Computed values

With r2SCAN+rVV10 with HSE06 band edges, we obtain for an I41md NbP(101) contact on P63/mmc CaIn2P2(0001), fit 2 (remark: this method failed a lab check: a barrier's change between two metals on one substrate) an electron barrier of 1.19 eV and a hole barrier of -0.0503 eV.